First-principles data

According to r²SCAN, a C vacancy near the interface of nitrided SiO2 on the polar faces of 4H-SiC (3.8 Å into the 4H-SiC from interface 1, the Si face, (0001), of 4H-SiC against nitrided SiO2) (remark: one site in one model; the same calculation in HSE06 missed its lab check) has a transition level above valence band of 4H-SiC (+2/+1) of 1.03 eV, a transition level above valence band of 4H-SiC (+1/0) of 1.31 eV and a transition level above valence band of 4H-SiC (0/-2) of 2.11 eV.
At the HISS level, interstitial C near the interface of Al2O3 on 4H-SiC(0001) (4.4 Å into the amorphous Al2O3 from interface 2, the C face, (000-1), of 4H-SiC against Al2O3, bonded to 1 Al + 2 O at charge +2, bonded to 3 Al + 1 O at charge -2) (remark: one site in one model; a metastable level in HSE06; includes a wider rearrangement of the stack; not converged with the cell's size; the same calculation in HSE06 missed its lab check) shows a transition level above valence band of 4H-SiC (+2/+1) of 2.30 eV and a transition level above valence band of 4H-SiC (+1/0) of 1.35 eV.